vanadium in place of an tungsten atom in amorphous Ru46W28N26, mean over sites by RPBE on r2SCAN geometries (remark: not checked against measurements; a learned potential made the glass; only 2 sites gave a value) -> E_f of the substitutional defect relative to bulk V and bulk W -0.95 eV